Simulation summary

compound & case & method & remark & result \\
\hline
TiN(111), with a full layer of F in the places of the next N & reaction F* + Hf(NEtMe)4 → NEtMe* + HfF(NEtMe)3 (Hf(NEtMe)4 = tetrakis(ethylmethylamido)hafnium), 0.93 nm² cell, gas at 10 Pa & transition-state theory on rev-vdW-DF2//r2SCAN+rVV10 & this method missed its lab check on sticking probabilities; a higher saddle may lie on the way; a structure isn't fully relaxed; crowded by its periodic images & Arrhenius E$_{a}$ of the reaction from the adsorbed state at 250 °C 2.18 eV; log k (base 10, k in s⁻¹) for the surface reaction from the adsorbed state at 250 °C -11.2; log10 of the back-reaction rate constant in s⁻¹ at 250 °C -2.6; lg of the reactive collision probability at the surface at 250 °C -23.5 \\
OH-terminated amorphous HfO$_{2}$ (6.7 OH nm⁻²) & reaction O-H* + MoCl5 → O-MoCl4* + HCl at a full inhibitor layer of trimethoxy(propyl)silane (bound by Si(nPr)(OMe)3 + H* → SiC5H13O2* + CH4O; 2.5 per nm²), surface cell area 1.19 nm², p = 10 Pa & transition-state theory on rev-vdW-DF2//r2SCAN+rVV10 & not checked against measurements; from a constrained structure, not a true saddle; one patch of a glass that a learned potential made; other bonds change too; the true top may be higher; with estimated vibrations & log10 of the site-normalised net rate (s⁻¹) at 250 °C, parallel reactions not considered -15.3; log10 of the site-normalised net rate (s⁻¹) at 400 °C, parallel reactions not considered -12.3; log10 of the site-normalised net rate (s⁻¹) at 550 °C, parallel reactions not considered -10.4 \\
a-Al$_{2}$O$_{3}$ surface covered with fluorine at 7.2 atoms/nm² & reaction HfCl4 → HfCl3* + Cl* at a full inhibitor layer of aniline (bound by aniline → aniline*; 0.9 per nm²), slab cell with a surface area of 1.11 nm² & r2SCAN+rVV10 & one patch of a glass that a learned potential made; the slab has a lower form & TS bond length of the reacting Hf–F pair 2.15 Å; TS bond length of the reacting Cl–Al pair 3.01 Å; TS bond length of the reacting Hf–Cl pair 2.49 Å; TS bond length of the reacting F–Al pair 1.73 Å \\
bare TaN(100) (cubic, distorted) & reaction HfCl4 → HfCl3* + Cl* at a full inhibitor layer of ethanol (bound by EtOH → C2H5O* + ½ H2; 7.8 per nm²), surface cell area 1.54 nm², p = 10 Pa & transition-state theory on rev-vdW-DF2//r2SCAN+rVV10 & not checked against measurements; from a constrained structure, not a true saddle; its electronic state is in doubt; the final products' energy is unknown; the ideal slab's distortion is peculiar to this cell; with estimated vibrations & log10 of the site-normalised net rate (s⁻¹) at 150 °C, parallel reactions not considered -43.2; log10 of the site-normalised net rate (s⁻¹) at 250 °C, parallel reactions not considered -35.2; log10 of the site-normalised net rate (s⁻¹) at 350 °C, parallel reactions not considered -29.7 \\
clean NiAl(110) & MoO2Cl2 adsorbed on a full inhibitor layer of butanethiol (bound by BuSH → C4H9S* + ½ H2; 6.5 per nm²), less one molecule per cell,, slab cell with a surface area of 0.92 nm² & transition-state theory on r2SCAN+rVV10 & not checked against measurements; it binds more strongly between the inhibitors; the adsorbed precursor is ionized, so this holds only at about one per cell; the reference layer relaxed to a lower form; with estimated vibrations & Arrhenius E$_{des}$ for intact molecular desorption at 400 °C 0.71 eV; log10 of the attempt frequency for molecular desorption in s⁻¹ at 400 °C 16.4; log10(k$_{des}$/s⁻¹) for molecular desorption at 250 °C 9.5; log10(k$_{des}$/s⁻¹) for molecular desorption at 400 °C 11.1; log10(k$_{des}$/s⁻¹) for molecular desorption at 550 °C 12.0 \\
β-Si$_{3}$N$_{4}$(0001) slab with surface densities of 6.0 nm⁻² for Cl and 6.0 nm⁻² for NH & reaction Cl* + HfCp(NMe2)3 → NMe2* + Hf(C5H5)Cl(NMe2)2 (HfCp(NMe2)3 = (cyclopentadienyl)tris(dimethylamido)hafnium), slab cell with a surface area of 1.50 nm² & r2SCAN+rVV10 & - & net Bader charge of the reacting Si atom at the TS 3.05 e; net Bader charge of the reacting Cl atom at the TS -0.75 e; net Bader charge of the reacting Hf atom at the TS 2.35 e; net Bader charge of the reacting N atom at the TS -1.24 e \\
bare Co(0001) & reaction Hf(NMe2)4 → Hf(NMe2)3* + NMe2* (Hf(NMe2)4 = tetrakis(dimethylamido)hafnium) at a full inhibitor layer of butylphosphonic acid (bound by BuPO3H2 → PC4H10O3* + ½ H2; 5.4 per nm²), less one molecule per cell,, 1.47 nm² cell & rev-vdW-DF2//r2SCAN+rVV10 & not checked against measurements; a structure isn't fully relaxed; from a constrained structure, not a true saddle; the inhibitors move aside, over an unknown barrier & energy of the transition state with respect to the separated reactants 5.04 eV; ΔE‡ (from the adsorbed state) 5.65 eV \\
wurtzite CoO(0001) with 5.7 bridging OH per nm² (a model of native cobalt oxide) & reaction Mo(cht)(CO)3 → C10H7MoO3* + H* (by C-H scission, and then H2O leaves to the gas, taking the surface's OH with it; Mo(cht)(CO)3 = tricarbonyl(cycloheptatriene)molybdenum), surface cell area 1.40 nm², p = 10 Pa & transition-state theory on optB88-vdW//r2SCAN+rVV10 & r2SCAN+rVV10 missed its lab check on sticking probabilities; a lower path may exist; this method nearly closes the oxide's gap & log10 of the back-reaction rate constant in s⁻¹ at 250 °C 7.8; lg of the reactive collision probability at the surface at 250 °C -6.8 \\
bare Ru(0001) & reaction HfCp2Me2 → C12H15Hf* + H* (by C-H scission; HfCp2Me2 = bis(cyclopentadienyl)dimethylhafnium) at a full inhibitor layer of butanal (bound by butanal → C4H7O* + ½ H2; 3.8 per nm²), less one molecule per cell,, 1.57 nm² cell & optB88-vdW//r2SCAN+rVV10 & not checked against measurements & reaction energy from the separated reactants to the adsorbed products -1.03 eV \\
pristine NiSi(010) in the Pnma setting, where b is the smallest lattice parameter & reaction Ru(EtCp)2 → C14H17Ru* + H* (by C-H scission; Ru(EtCp)2 = bis(ethylcyclopentadienyl)ruthenium), slab cell with a surface area of 1.13 nm² & rev-vdW-DF2//r2SCAN+rVV10 & not checked against measurements; the slab has a lower form & reaction energy from the separated reactants to the adsorbed products -1.51 eV \\
clean (110) surface of tungsten & reaction [C4H10O3P]H* + MoF6 → [C4H10O3P]MoF5* + HF at a full inhibitor layer of butylphosphonic acid (bound by BuPO3H2 → PC4H10O3* + ½ H2; 5.4 per nm²), slab cell with a surface area of 1.48 nm² & r2SCAN+rVV10 & not checked against measurements; an unconfirmed saddle; its electronic state is in doubt; the adsorbed precursor is ionized, so this holds only at about one per cell & ΔE‡ (from the adsorbed state) 1.09 eV \\
pristine C54-TiSi$_{2}$(001) & reaction Hf(NMe2)4 → Hf(NMe2)3* + NMe2* (Hf(NMe2)4 = tetrakis(dimethylamido)hafnium) at a full inhibitor layer of ethanol (bound by EtOH → C2H5O* + H*; 5.1 per nm²), less one molecule per cell,, slab cell with a surface area of 1.57 nm² & optB88-vdW//r2SCAN+rVV10 & not checked against measurements; a lower path may exist; from a constrained structure, not a true saddle; the slab has a lower form & energy of the transition state with respect to the separated reactants 0.36 eV; ΔE‡ (from the adsorbed state) 1.41 eV; ΔE$_{TS}$ = E$_{TS}$(with inhibitor) − E$_{TS}$(without inhibitor), best site on each surface 3.06 eV \\
OH-terminated amorphous Ta$_{2}$O$_{5}$ (4.7 OH nm⁻²) & reaction O-H* + Ru(cymene)(chd) → O-Ru(cymene)(chd·H)* (Ru(cymene)(chd) = (1,3-cyclohexadiene)(p-cymene)ruthenium), slab cell with a surface area of 1.27 nm² & r2SCAN+rVV10 & not checked against measurements; one patch of a glass that a learned potential made; other bonds change too; the slab has a lower form & reaction energy from the separated reactants to the adsorbed products -1.17 eV \\
Si0.5Ge0.5(100), with OH on each dimer's Si and H on its Ge, on alternate sides of the row versus methylated amorphous SiO2 (a model of SiOCH), with 2.8 Si-CH3 and 1.4 OH per nm² & initial uptake of bis(ethylcyclopentadienyl)ruthenium with no inhibitor, precursor supplied at 10 Pa & transition-state theory on optB88-vdW//r2SCAN+rVV10 (no better than guessing on published processes) & r2SCAN+rVV10 missed its lab check on sticking probabilities; first steps on ideal surfaces, not a film's selectivity; one patch of a glass that a learned potential made; the limits are for a further step that takes 1 s or no time; the slab may have a lower form; this approach missed its lab check on selectivity; uptake on SiOCH may be too high; uptake on hydroxylated SiGe may be too high & lower limit of log10 of the uptake rate on hydroxylated SiGe over that on SiOCH (150 °C) -0.8; upper limit of log10 of the uptake rate on hydroxylated SiGe over that on SiOCH (150 °C) 2.9 \\
α-cristobalite SiO$_{2}$(101) with 4.9 Q³ silanols per nm² & reaction O-H* + Hf(MeCp)2Me(OMe) → O-Hf(MeCp)2(OMe)* + CH4 (Hf(MeCp)2Me(OMe) = methoxo(methyl)bis(methylcyclopentadienyl)hafnium), slab cell with a surface area of 1.63 nm² & ωB97M-V//r2SCAN+rVV10 & r2SCAN+rVV10 missed its lab check on barriers & ΔE‡ (from the adsorbed state) 0.96 eV; energy of the transition state with respect to the separated reactants -0.22 eV \\
pristine W-terminated WC(0001) surface & tetrakis(dimethylamido)hafnium adsorbed on a full inhibitor layer of aniline (bound by aniline → C6H6N* + ½ H2; 3.4 per nm²), less one molecule per cell,, slab cell with a surface area of 0.88 nm² & rev-vdW-DF2//r2SCAN+rVV10 & not checked against measurements; crowded by its periodic images; the layer has a lower form & non-dissociative adsorption energy (negative if bound) -1.02 eV \\
hydroxylated wurtzite ZnO(0001), with 5.6 bridging OH per nm² & reaction SiMe3(NMe2) → SiMe3* + NMe2* (SiMe3(NMe2) = (dimethylamino)trimethylsilane), 1.08 nm² cell, gas at 10 Pa & transition-state theory on r2SCAN+rVV10 & this method missed its lab check on sticking probabilities; a lower path may exist; an unconfirmed saddle; other bonds change too; the polar slab has an unscreened field; the saddle may be that of another motion; with estimated vibrations & log10 of the back-reaction rate constant in s⁻¹ at 250 °C -3.0 \\
bare Cu(110) & MoCl5 adsorbed, 1.08 nm² cell & transition-state theory on rev-vdW-DF2//r2SCAN+rVV10 & this method missed its lab check on desorption & Arrhenius E$_{des}$ for intact molecular desorption at 250 °C 3.73 eV; log10(k$_{des}$/s⁻¹) for molecular desorption at 150 °C -26.4; log10(k$_{des}$/s⁻¹) for molecular desorption at 250 °C -17.9; log10(k$_{des}$/s⁻¹) for molecular desorption at 350 °C -12.1; log10(k$_{des}$/s⁻¹) for molecular desorption at 450 °C -8.0 \\
disordered RuO2 layer on Ru(0001), with 3.8 OH per nm² (a model of ruthenium's native oxide) & reaction HfCp(OMe)3 → Hf(OMe)3* + C5H5* (HfCp(OMe)3 = (cyclopentadienyl)trimethoxohafnium), 1.57 nm² cell, gas at 10 Pa & transition-state theory on r2SCAN+rVV10 & this method missed its lab check on sticking probabilities; a lower path may exist; includes a change of the surface's moments; includes a rearrangement of the surface; one patch of a glass that a learned potential made; the product can fall back, so it assumes a further step that takes 1 s; with estimated vibrations & log10 of the site-normalised net rate (s⁻¹) at 150 °C, parallel reactions not considered -6.3; log10 of the site-normalised net rate (s⁻¹) at 250 °C, parallel reactions not considered -3.1; log10 of the site-normalised net rate (s⁻¹) at 350 °C, parallel reactions not considered -2.6; log10 of the site-normalised net rate (s⁻¹) at 450 °C, parallel reactions not considered -3.7 \\
Mo native oxide, modeled as a-MoO$_{3}$ with 4.1 OH/nm² & tetrakis(dimethylamido)hafnium adsorbed on a full inhibitor layer of pyridine (bound by pyridine → C5H4N* + H*; 2.0 per nm²), surface cell area 1.46 nm², p = 10 Pa & transition-state theory on r2SCAN+rVV10 & not checked against measurements; one patch of a glass that a learned potential made; with estimated vibrations & log10(θ) at adsorption-desorption equilibrium for the intact molecule, 250 °C, reactions ignored -6.0 \\
clean (111) surface of platinum & reaction C6H17N2Si* → CH2* + C5H15N2Si* at a full inhibitor layer of bis(dimethylamino)dimethylsilane (bound by SiMe2(NMe2)2 → SiC6H17N2* + ½ H2; 1.2 per nm²), slab cell with a surface area of 1.67 nm² & transition-state theory on r2SCAN+rVV10 & this method missed its lab check on layers' densities and losses; the products may lie far above their lowest places; with estimated vibrations & log10 of the back-reaction rate constant in s⁻¹ at 250 °C 0.8 \\
clean (111) surface of rhodium & reaction MoCl5 → MoCl4* + Cl* at a full inhibitor layer of (dimethylamino)trimethylsilane (bound by SiMe3(NMe2) → SiC5H14N* + ½ H2; 2.0 per nm²), less one molecule per cell,, slab cell with a surface area of 0.99 nm² & rev-vdW-DF2//r2SCAN+rVV10 & not checked against measurements; its electronic state is in doubt; r2SCAN+rVV10's magnetism here may be an artefact & energy of the transition state with respect to the separated reactants -3.81 eV; ΔE‡ (from the adsorbed state) 0.02 eV; ΔE$_{TS}$ = E$_{TS}$(with inhibitor) − E$_{TS}$(without inhibitor), best site on each surface 0.36 eV; reaction energy from the separated reactants to the adsorbed products -4.75 eV \\
Si(100)-(2×1) with one Si–NH$_{2}$ and one Si–H per dimer and all Si–NH$_{2}$ sites along the same edge of the row & reaction Si-H* + Ru(tmm)(CO)3 → Si-Ru(CO)3(tmm·H)* (Ru(tmm)(CO)3 = tricarbonyl(trimethylenemethane)ruthenium), surface cell area 1.18 nm², p = 10 Pa & transition-state theory on HSE06-D3(BJ)//r2SCAN+rVV10 & r2SCAN+rVV10 missed its lab check on sticking probabilities; from a constrained structure, not a true saddle; with estimated vibrations & log k (base 10, k in s⁻¹) for the surface reaction from the adsorbed state at 250 °C -4.4 \\
Cu$_{2}$O(100) with 5.6 bridging OH per 100 Å² (model for the native oxide on copper) & reaction O-H* + MoO2(acac)2 → O-MoO(OH)(acac)2* (MoO2(acac)2 = bis(acetylacetonato)dioxomolybdenum), slab cell with a surface area of 1.43 nm² & optB88-vdW//r2SCAN+rVV10 & r2SCAN+rVV10 missed its lab check on barriers; a higher saddle may lie on the way; an unconfirmed saddle & energy of the transition state with respect to the separated reactants -0.23 eV \\
Si$_{0.5}$Ge$_{0.5}$(100)-2×1 surface with one hydrogen atom bonded to each end of every dimer & reaction Ge-H* + MoF6 → Ge-F* + MoHF5, surface cell area 1.22 nm², p = 10 Pa & transition-state theory on r2SCAN+rVV10 & this method missed its lab check on sticking probabilities; a higher saddle may lie on the way; an electron probably moves on adsorption; one random arrangement of the alloy; the path was followed in a higher electronic state; with estimated vibrations & log10 of the site-normalised net rate (s⁻¹) at 150 °C, parallel reactions not considered -6.1; log10 of the site-normalised net rate (s⁻¹) at 250 °C, parallel reactions not considered -4.2; log10 of the site-normalised net rate (s⁻¹) at 350 °C, parallel reactions not considered -3.2; log10 of the site-normalised net rate (s⁻¹) at 450 °C, parallel reactions not considered -2.7 \\
clean (110) surface of molybdenum & reaction [C4H7O]* + MoF6 → F* + [C4H7O]MoF5* at a full inhibitor layer of butanal (bound by butanal → C4H7O* + ½ H2; 5.9 per nm²), slab cell with a surface area of 1.54 nm² & r2SCAN+rVV10 & other bonds change too & TS bond length of the reacting Mo–O pair 2.28 Å; d$_{short}$(Mo-F) of the reacting pairs at the TS 2.08 Å; longer forming-or-breaking Mo-F distance at the TS 2.72 Å \\